Simulation summary

We ran transition-state theory on rev-vdW-DF2//r2SCAN+rVV10 on the reaction [C4H10O3Si]H* + HfCl4 → [C4H10O3Si]HfCl3* + HCl at a full inhibitor layer of butyltrihydroxysilane (bound by Si(nBu)(OH)3 + NH2* → SiC4H11O3* + NH3; 3.4 per nm²), less one molecule per cell, on amorphous Si3N4 with 4.3×10¹⁴ cm⁻² NH2 and 4.3×10¹⁴ cm⁻² NH (1.16 nm² cell, gas at 10 Pa) (remark: not checked against measurements; its edge-sharing tetrahedra may be unusually reactive; no saddle was found; one patch of a glass that a learned potential made; the products lie above the transition state; the reference layer relaxed to a lower form; the slab has a lower form; with estimated vibrations) and found that its log10 of the net rate per site in s⁻¹, ignoring competing reactions (150 °C) is 4.0, its log10 of the net rate per site in s⁻¹, ignoring competing reactions (250 °C) is 4.1 and its log10 of the net rate per site in s⁻¹, ignoring competing reactions (350 °C) is 4.0.